Simulation summary

Compound  Symmetry  Case  Theory  Remark  Average electron effective mass [m0]
SiH2Br2  C2/c  at 2 GPa  r2SCAN+D3(BJ)  doubtful  0.54